In5P2As3 (I-4m2), (100) surface, 6.4 Å film by MVS => EA 4.5 eV
TlSrO2Br(010) (P21/m), thickness t = 8.7 Å by optPBE-vdW (remark: doubtful: it includes the strain energy of another functional's geometry) => surface energy 0.5 J/m2
Nb2Ru3Cu3 (P-3m1) by GGA-PBEsol => electronic DOS in a window of about ±0.4 eV centered on the Fermi energy 0.583 states/eV per atom
Al2Cu2Pt (P3m1), neutral vacant Pt site, 30-atom cell, μi = μi(pure element) by LDA (remark: doubtful: it includes the strain energy of another functional's geometry) => defect formation enthalpy ΔHf 3.2 eV
GaInFeO4 (Imma), neutral vacant Ga site, supercell of 28 atoms by HSE12s => net spin magnetisation per cell 19 μ_B, highest spin moment of any atom 4.205 μ_B
CrBaS3(10-10) (P63/mmc), thickness t = 17.1 Å by r²SCAN => electronic DOS in a window of about ±0.2 eV centered on the Fermi energy 0.622 states/eV per atom, spin polarisation of the electronic states near the Fermi level 82.71 %, highest spin moment of any atom 2.373 μ_B
Ga2Al5P7 (R3m), As substituting for P (site 5 of 7), 1 in 21 by LDA (remark: doubtful: it includes the strain energy of another functional's geometry) => substitutional energy 0.3 eV
Zr3Rh2PdAl3 (P-62m), (10-10) surface, 12.3 Å film by HSE (remark: doubtful: it includes the strain energy of another functional's geometry) => surface energy 2.2 J/m2
Cu3PdAuPt (I4/mmm) by MN15-L => electronic DOS in a window of about ±0.4 eV centered on the Fermi energy 0.358 states/eV per atom
Yb4As3 (I-43d) by GGA-PBEsol => electronic DOS in a window of about ±0.4 eV centered on the Fermi energy 0.605 states/eV per atom
TiNa2TeO6(11-20) (R-3), thickness t = 10.8 Å by r²SCAN => EA 4.6 eV
Bi2Sb2Se3Te3, S substituting for Se (3-fold site) in a sheet, 1 in 6 by LAK (remark: doubtful: it includes the strain energy of another functional's geometry) => substitutional energy 0.0 eV
AlCuNi (Cmcm) by N12 => electronic DOS in a window of about ±0.2 eV centered on the Fermi energy 0.312 states/eV per atom
FeY8Sb3Te3Se (R-3m) by SevenNet-l3i5 (machine-learned potential) => frequency of the highest optical mode at Γ in the computed cell 165.5 cm⁻¹, energy relative to the composition-weighted average of Y8FeSb3Te4 and Y8FeSb3Se4 in their R-3m forms 37.52 meV/atom
Pt2YGe (Pnma) by GGA-PBEsol => average volume per atom 18 A^3/atom
PdRh2Ru (P4/mmm) by GGA-PBEsol => elastic tensor component C13 196.2 GPa, elastic tensor component C33 415.8 GPa, elastic tensor component C44 163.7 GPa, Poisson's ratio νH in the Hill approximation 0.272, isotropic aggregate VP 6.158 km s⁻¹, isotropic aggregate VS 3.445 km s⁻¹
VHf2CN2 (P3m1), Zr substituting for Hf (next to 6 N), substituted fraction x = 1/8 by r2SCAN+SOC (remark: doubtful: the cells may differ in a second way, such as a distortion that only some of them made, so their differences needn't come from the stated change) => substitutional energy 0.0 eV
Y2CS (P63/mmc) by HSE => cell length a 3.700 Å, lattice constant c 12.87 Å, volumetric mass density 4.829 g/cm^3, mean distance to the closest neighbouring atom 2.601 Å, closest atom–atom distance 2.518 Å
Pd6TaTe (P4/mmm), neutral interstitial C, supercell of 32 atoms by HSE => electronic DOS in a window of about ±0.4 eV centered on the Fermi energy 0.328 states/eV per atom
Mg6STe3Se2 (C2/m) by r²SCAN (remark: doubtful) => conduction-band effective mass 0.28 m0
SnGeS2Se2 (P21/m), sheet, 4L by r²SCAN => mh* (harmonic average over directions) 0.446 m0
PdLaMg2 (Cmcm), Al substituting for Mg, substituted fraction x = 1/12 by PBEsol+SOC => substitutional energy -0.5 eV
Ni2MnSc2 (C2/m), neutral antisite Mn on the Sc sublattice, 30-atom cell, μi = μi(pure element) by HSE (remark: doubtful: it includes the strain energy of another functional's geometry) => defect formation enthalpy ΔHf 0.7 eV
WNaCs2F6 (Fm-3m), neutral vacant Cs site, 30-atom cell, μi = μi(pure element) by PET-MAD-S 1.6 (machine-learned potential) => defect formation enthalpy ΔHf 1.4 eV